Simulation summary

Crystal, Symmetry, Case, Functional, Remark, Result
β-MoSi2, P6222, "C on Si's site, in the growth that favours it most, with chemical potentials relative to the elements of -0.1 eV for C and -0.49 eV for Si", r2SCAN with HSE06 band edges, an unsure finite-size correction; not checked against measurements, defect formation energy at the valence band maximum (q = -2) 4.17 eV; defect formation energy at the valence band maximum (q = -4) 4.97 eV
fluorine interstitial at the Σ5 (310)[001] symmetric tilt GB in IrAl (CsCl structure type), -, 0.85 nm² per solute atom, RPBE, not checked against measurements, most negative segregation energy from an interstitial site in bulk IrAl (negative if segregation is favoured) -3.65 eV
an adlayer of SiF on Ni/Si-terminated NiSi(111), -, 1.16 nm² cell, rev-vdW-DF2, not checked against measurements; at best metastable in rev-vdW-DF2; lies above a mixture of thinner and denser layers in rev-vdW-DF2, "mean energy of formation per adspecies at a surface density of 12.1 nm⁻², relative to HF(g), SiH4(g) and H2(g) -1.23 eV"
"F-adsorbed InP(110) (θ = 10.9 F/nm², initially adsorbate-free surface)", -, "reaction F(g) → F(surface), 1.47 nm^2 surface supercell", r2SCAN+rVV10, "this method missed its lab check on metals; a rebuilt layer, which a real surface needn't reach", mean reaction energy between zero coverage and this coverage -4.42 eV